Simulation summary

Calculations on BiCrAsO6 [#5] with r2SCAN+U (remark: without LO-TO splitting) yield a highest zone-center phonon of 707 cm⁻¹. Calculations on RbAlF4 [#59] with DFT (r2SCAN) yield a rms displacement along one axis at 298 K (Rb) of 0.128 Å, a rms displacement along one axis at 298 K (Al) of 0.075 Å and a rms displacement along one axis at 298 K (F) of 0.117 Å. With r2SCAN+U, we obtain for CoGeTeO6 [#163] (remark: without LO-TO splitting) a highest zone-center phonon of 741 cm⁻¹. With r2SCAN+rVV10, we obtain for InGaP2S8 [#16] a volume of 27.0 Å³ per atom. With hybrid DFT (HSE06), we obtain for Ti9SnO20 [C2/m] an electronic permittivity of 5.72, a refractive index of 2.39, a birefringence of 0.209, a reflectance below the gap of 0.168 and an electronic polarisability of 46.4 Å³ per formula unit. With r2SCAN+U, we obtain for Sr4Fe4O11 [#65] a rms displacement along one axis at 0 K (Sr) of 0.040 Å, a rms displacement along one axis at 0 K (Fe) of 0.036 Å and a rms displacement along one axis at 0 K (O) of 0.059 Å. With DFT (r2SCAN), we obtain for SrBON [P21/c] a vibrational free energy (50 K) of 96 meV/atom, a vibrational free energy (100 K) of 94 meV/atom, a vibrational free energy (200 K) of 86 meV/atom, a vibrational free energy (298 K) of 71 meV/atom, a vibrational free energy (600 K) of -5 meV/atom and a vibrational free energy (1000 K) of -156 meV/atom. Calculations on KYTe2 [#166] with r2SCAN+rVV10 and r2SCAN yield a mean longitudinal polar phonon of 23 meV. With DFT (r2SCAN), we obtain for KAl(CO3)2 [#148] a highest phonon frequency of 1606 cm-1, a highest longitudinal phonon frequency at gamma of 1606 cm-1, a mean phonon frequency of 591 cm-1, a Debye temperature of the mean phonon frequency of 1134 K, a widest phonon gap of 277 cm-1 and a zero point energy of 109.9 meV/atom. With r2SCAN+U+rVV10, we obtain for Cs2CrCl4 [#139] a magnetic moment of 0.57 μB per atom. With HSE06 + SOC, we obtain for mobile electrons in Li2ZrF6 [#15] (remark: The electrons are so heavy that they may hop rather than move in bands, which the calculation assumes) a Seebeck coefficient at 600 K (doping 1e+18 per cm³) of -814 μV/K, a Seebeck coefficient at 600 K (doping 1e+19 per cm³) of -615 μV/K, a Seebeck coefficient at 600 K (doping 1e+20 per cm³) of -416 μV/K and a Seebeck coefficient at 600 K (doping 1e+21 per cm³) of -214 μV/K. Calculations on Zn5Se4S [#156] (temp. 300 K) with DFT (r2SCAN) yield a median free path (heat carriers) of 180 nm, a median speed (heat carriers) of 2.2 km/s and a median lifetime (heat carriers) of 70 ps. With r2SCAN+U, we obtain for V2Si4O11 [P-1] (at 600 K) a median free path (heat carriers) of 13 nm, a median speed (heat carriers) of 3.4 km/s and a median lifetime (heat carriers) of 3.2 ps. With r2SCAN+rVV10, we obtain for InSe3 [#1] (temp. 300 K) a lattice thermal conductivity (a) of 2.2 W/(m K), a lattice thermal conductivity (b) of 0.73 W/(m K) and a lattice thermal conductivity (c) of 1.1 W/(m K). With DFT (r2SCAN), we obtain for Sc3BO6 [#36] (temp. 600 K) a lattice thermal conductivity of 3.4 W/(m K), an isotopically pure lattice thermal conductivity of 3.4 W/(m K), a lattice thermal conductivity in 100 nm grains of 3.0 W/(m K), a lattice thermal diffusivity of 0.93 mm²/s, an isochoric heat capacity of 3.67 MJ/(m³ K) and a heat capacity weighted anharmonic linewidth percent of frequency of 3.8. Calculations on CrSnGeO6 [#102] with r2SCAN+U and HSE06 yield a highest polar longitudinal frequency of 810 cm-1. With DFT (r2SCAN), we obtain for sodalite-type Sr4Al6WO16 [#217] a formation energy of -3.21 eV per atom. With DFT (r2SCAN), we obtain for PrY3S6 [#11] a rms displacement along one axis at 0 K (Pr) of 0.035 Å, a rms displacement along one axis at 0 K (Y) of 0.040 Å and a rms displacement along one axis at 0 K (S) of 0.051 Å. With r2SCAN + SOC, we obtain for electrons in NaCl3 [Pnma] a highest power factor over relaxation time (300 K) of 15 ×10¹⁰ W/(m K² s), a highest power factor over relaxation time (600 K) of 16 ×10¹⁰ W/(m K² s) and a highest power factor over relaxation time (900 K) of 14 ×10¹⁰ W/(m K² s). Calculations on Ca2NCl [#166] (temp. 300 K) with DFT (r2SCAN) yield a lattice thermal conductivity (a) of 9.0 W/(m K), a lattice thermal conductivity (b) of 9.0 W/(m K) and a lattice thermal conductivity (c) of 4.1 W/(m K). Calculations on free holes in sphalerite-type CdTe with HSE06 + SOC yield a highest power factor over relaxation time (300 K) of 5.7 ×10¹⁰ W/(m K² s), a highest power factor over relaxation time (600 K) of 16 ×10¹⁰ W/(m K² s) and a highest power factor over relaxation time (900 K) of 31 ×10¹⁰ W/(m K² s). With r2SCAN and r2SCAN+rVV10, we obtain for MgCdTe2 [#156] a highest polar longitudinal frequency of 277 cm-1. Calculations on MgSiO3 post-perovskite [#63] with DFT (r2SCAN) yield an energy above hull of 246 meV/atom, a cohesive energy of 5.80 eV/atom and a density of 4.10 g/cm³. Experimentally, MgSiO3 (enstatite (orthorhombic), Pbca) has a density of 3.18 g/cm³ (synthetic). Calculations on CdZnTe2 [#8] with r2SCAN+rVV10 yield a vibrational free energy (50 K) of 19 meV/atom, a vibrational free energy (100 K) of 12 meV/atom, a vibrational free energy (200 K) of -17 meV/atom, a vibrational free energy (298 K) of -58 meV/atom, a vibrational free energy (600 K) of -226 meV/atom and a vibrational free energy (1000 K) of -510 meV/atom.